crystal  space group  system  functional  remark  result
tetragonal ordered In$_{0.5}$Al$_{0.5}$P  P$\bar{4}$m2  vanadium dopant on an aluminum site  DD-RSH-CAM  this method missed its lab check on levels  zero-phonon line for hole capture in charge state -1 1.45 eV; d$_{FC}$ (hole capture, initial charge state -1) 0.28 eV; average phonon energy for hole capture in charge state -1 33 meV; lower bound on the Huang–Rhys factor S for hole capture in charge state -1 8.3; classical hole capture barrier (q = -1) 1.25 eV; PL peak position for radiative hole capture by the -1 charge state 1.18 eV
tetragonal zirconium(IV) silicate (ZrSiO$_{4}$)  I4$_{1}$/amd  Al$_{Si}$-V$_{O}$ associate, charge +1, atom: Zr with 7 O at 2.02 to 2.28 Å, 2.3 Å from the defect  r2SCAN ΔSCF  such values missed their lab check, which had only other elements  E$_{B}$(Zr 3d) − E$_{B}$(Zr 3d, perfect crystal) 0.50 eV; initial-state contribution to the Zr 3d core-level shift relative to the perfect crystal 0.53 eV; screening contribution to the Zr 3d binding-energy shift with respect to the pristine crystal -0.03 eV